O-vacancy defect in low-density a-InGaZnO4 (5.24 g cm⁻³) (structure 7, 168 atoms per cell, E_F = E_C, μ = ½E(O2)) was studied in HSE06 (relaxed in HSE06) (remark: a learned potential made the glass; not checked against measurements; corrected for the glass's own relaxation; a lower path may be missing), where its E_f + E_m (lowest formation energy, long-range migration barrier), q = +2 equals 4.03 eV.
hydrogen interstitial (H_i) in a-In-Ga-Zn-O with In:Ga:Zn = 3:1:2 (structure 6, 168 atoms per cell, E_F = E_C, μ = ½E(H2)) was studied in HISS (remark: a learned potential made the glass; the activation energy is too high, to judge by measurements; the highest saddle's energy is only estimated; corrected for the glass's own relaxation), where its E_f + E_m (lowest formation energy, long-range migration barrier), q = +1 equals 0.39 eV.
H interstitial in an amorphous In-Ga mixed oxide (In:Ga = 1:1 by moles of metal) (structure 4, 180 atoms per cell, E_F = E_C, μ = ½E(H2)) was studied in DD-PBE0 (remark: a learned potential made the glass; the activation energy is too high, to judge by measurements), where its E_f + E_m (lowest formation energy, long-range migration barrier), q = +1 equals 0.75 eV.
Within r²SCAN, interstitial H in amorphous Ga-Zn oxide (Ga:Zn = 2:1) (mean over samples, Fermi level at the conduction band minimum, against ½H2) (remark: a learned potential made the glass; the activation energy is too high, to judge by measurements) is found to have an E_f + E_m (lowest formation energy, long-range migration barrier), q = +1 of 0.70 eV.
V_O in a-In-Ga-Zn-O (In:Ga:Zn = 4:2:3) (structure 2, 168 atoms per cell, E_F = E_C, μ = ½E(O2)) was studied in DD-PBE0 (remark: a learned potential made the glass; not checked against measurements), where its E_f + E_m (lowest formation energy, long-range migration barrier), q = +2 equals 3.85 eV.
an O vacancy in amorphous In-Ga-Zn oxide (In:Ga:Zn = 3:1:1) (168-atom sample no. 2, Fermi level at the conduction band minimum, against ½O2) was studied in HISS (remark: a learned potential made the glass; not checked against measurements), where its E_f + E_m (lowest formation energy, long-range migration barrier), q = +2 equals 3.54 eV.
V_O in a-In-Ga-Zn-O (In:Ga:Zn = 2:3:1) (structure 1, 174 atoms per cell, E_F = E_C, μ = ½E(O2)) was studied in r²SCAN (remark: a learned potential made the glass; not checked against measurements), where its E_f + E_m (lowest formation energy, long-range migration barrier), q = +2 equals 3.58 eV.
Within HSE06 (relaxed in HSE06), hydrogen interstitial (H_i) in a-In-Ga-Zn-O with In:Ga:Zn = 1:3:6 (structure 1, 154 atoms per cell, E_F = E_C, μ = ½E(H2)) (remark: a learned potential made the glass; the activation energy is too high, to judge by measurements) is found to have an E_f + E_m (lowest formation energy, long-range migration barrier), q = +1 of 0.49 eV.